- SnSi7Ge2 in Cm: PBEsol aggregate compressional wave velocity V_P 6.580 km/s, transverse sound velocity v_t of the polycrystalline aggregate 3.901 km/s, elastic Debye temperature θ_D 460.8 K
- ZrAgZn2 in F-43m: r2SCAN theoretical density 8.138 g/cm³, average nearest-neighbor distance 2.796 angstrom, lattice parameter a 6.457 angstrom, average distance from the Zr site to its 8 nearest neighbors 2.796 angstrom
- orthorhombic GePtS2Se2 in Imm2, orthorhombic, on the lattice of SnPtS2Se2: PBEsol calculated lowest direct band-gap energy E_dir 0.399 eV
- rhombohedral AlI6K2Tl in R3, rhombohedral: r2SCAN volume 43 Å^3/atom